[r²SCAN] CaRhZn11 (C2/m): calcium 3d density of states at the Fermi energy per eV per calcium atom = 0.87, rhodium 4d density of states at the Fermi energy per eV per rhodium atom = 0.58, zinc 3d density of states at the Fermi energy per eV per zinc atom = 0.010
[r²SCAN] Sr2RhAg3Sn4 (P-4m2, tetragonal): strontium 4d density of states at the Fermi energy per eV per strontium atom = 0.46, rhodium 4d density of states at the Fermi energy per eV per rhodium atom = 0.94, silver 4d density of states at the Fermi energy per eV per silver atom = 0.072, tin 5s density of states at the Fermi energy per eV per tin atom = 0.066, tin 5p density of states at the Fermi energy per eV per tin atom = 0.51
[r²SCAN] ScNiRh (Imma, orthorhombic): scandium 3d density of states at the Fermi energy per eV per scandium atom = 0.60, nickel 3d density of states at the Fermi energy per eV per nickel atom = 1.07, rhodium 4d density of states at the Fermi energy per eV per rhodium atom = 0.82
[r²SCAN] Ca3Ru4Ge4 (I-43m, cubic): calcium 3d density of states at the Fermi energy per eV per calcium atom = 0.16, ruthenium 4d density of states at the Fermi energy per eV per ruthenium atom = 0.56, germanium 4s density of states at the Fermi energy per eV per germanium atom = 0.032, germanium 4p density of states at the Fermi energy per eV per germanium atom = 0.16